Crystal; Space group; Functional; Result
Li4Fe2WTeO12; P1, no. 1; r2SCAN+U; "minimum Fe–O interatomic distance 1.79 Å; minimum W–O interatomic distance 1.83 Å; minimum Te–O interatomic distance 1.87 Å; minimum Li–O interatomic distance 1.94 Å"
Pd6AgBi2; C2/m; r2SCAN; "Pd–Pd nearest-neighbor distance 2.74 Å; minimum Pd–Bi interatomic distance 2.76 Å; minimum Pd–Ag interatomic distance 2.81 Å"
Ag3Bi; P63/mmc; r2SCAN; "Ag–Ag nearest-neighbor distance 2.92 Å; minimum Ag–Bi interatomic distance 3.09 Å"
TlGdCu2F8; I422, no. 97; r2SCAN; "minimum Cu–F interatomic distance 1.89 Å; minimum Gd–F interatomic distance 2.32 Å; minimum Tl–F interatomic distance 2.76 Å"
Zr3Ni8Pt; R3m, no. 160; r2SCAN; "Ni–Ni nearest-neighbor distance 2.37 Å; minimum Zr–Ni interatomic distance 2.69 Å; minimum Ni–Pt interatomic distance 2.77 Å"
CsGeAsTe3; P2_1/m, no. 11; r2SCAN+rVV10; "minimum Ge–Te interatomic distance 2.69 Å; minimum As–Te interatomic distance 2.74 Å; minimum Cs–Ge interatomic distance 3.78 Å"
C3H9BF3P; P2_1/m, no. 11; r2SCAN+rVV10; "minimum C–H interatomic distance 1.09 Å; minimum B–F interatomic distance 1.39 Å; minimum C–P interatomic distance 1.80 Å"
Rh2ZnAl; Pmma, no. 51; r2SCAN; "minimum Rh–Al interatomic distance 2.52 Å; minimum Rh–Zn interatomic distance 2.58 Å"
Ba2CuPtO6; P-3m1, no. 164; r2SCAN; "minimum Cu–O interatomic distance 1.97 Å; minimum Pt–O interatomic distance 2.00 Å; minimum Ba–O interatomic distance 2.85 Å"
CsSrNpBr6; P-31c, no. 163; r2SCAN+U; "minimum Np–Br interatomic distance 2.92 Å; minimum Sr–Br interatomic distance 3.05 Å; minimum Cs–Br interatomic distance 3.65 Å"
La3Pt2Zn9; Immm; r2SCAN; "Zn–Zn nearest-neighbor distance 2.58 Å; minimum Pt–Zn interatomic distance 2.60 Å; minimum La–Zn interatomic distance 3.08 Å"
CuInS2; P3m1; r2SCAN; "minimum Cu–S interatomic distance 2.31 Å; minimum In–S interatomic distance 2.40 Å"
La4GeS3; R-3m, no. 166; r2SCAN+rVV10; "minimum La–S interatomic distance 2.94 Å; minimum La–Ge interatomic distance 3.01 Å"
BaW6O18; C2/m; r2SCAN+U; "minimum W–O interatomic distance 1.89 Å; minimum Ba–O interatomic distance 2.83 Å"
Ni3Al2B2; Cmmm, no. 65; r2SCAN; "B–B nearest-neighbor distance 1.74 Å; minimum Ni–B interatomic distance 2.15 Å; minimum Al–B interatomic distance 2.33 Å; minimum Ni–Al interatomic distance 2.47 Å"
Y8BTe4S3; R-3m, no. 166; r2SCAN+rVV10; "minimum Y–B interatomic distance 2.61 Å; minimum Y–S interatomic distance 2.75 Å; minimum Y–Te interatomic distance 3.07 Å"